Computed values

Task: estimate the LDA result for AuAgY2Ba2Te6 (space group No. 38) (remark: doubtful: it includes the strain energy of another functional's geometry).
Answer: energy of mixing from BaYAgTe3 and BaYAuTe3 in the Cmcm structure -0.257 meV/atom